LNO327 (La3Ni2O7) (space group No. 63); DFT-HSE06; calculated E_g (direct) 1.99 eV; crystal density 7.11 g/cm^3; E_hull (compound itself excluded from the hull) 14 meV/atom
Cu2Se3 (space group No. 11); r2SCAN+rVV10; volume per atom 21.8 Å³ per atom
HfMo3O6 (space group No. 2), NSP calculation; DFT-r2SCAN; E_form -2.26 eV per atom
AuGeP (space group No. 198); DFT-HSE06; calculated band gap 0.00 eV
Fe3Rh3Pt2 (space group No. 166); DFT-r2SCAN; E_form -0.20 eV per atom
TaReB (space group No. 46); DFT-r2SCAN; E_form -0.49 eV per atom
ordered In2.5Al0.5O2 (space group No. 12); DFT-r2SCAN; E_form -1.57 eV per atom
Ga5AlAs6 (space group P63cm); DFT-HSE06; calculated E_g (direct) 1.51 eV
In2Sn2O5 (space group No. 15); r2SCAN+rVV10; crystal density 6.28 g/cm^3; E_hull (compound itself excluded from the hull) 60 meV/atom; cohesive energy 4.59 eV per atom
ScCr2As2 (space group I4/mmm); r2SCAN+rVV10; total magnetic moment per atom 0.00 μB/atom
Sr3As4O12Br2 (space group No. 147); r2SCAN+rVV10; crystal density 4.50 g/cm^3; E_hull (compound itself excluded from the hull) 21 meV/atom; cohesive energy 4.67 eV per atom
Zn2GeSe4 (space group No. 82), light: 520, lifetime: 1, gap: HSE06, bands: semilocal; AMSET (on r2SCAN's bands); μ_e in the photovoltaic cell 312.7 cm2/V·s; μ_h in the photovoltaic cell 41.8 cm2/V·s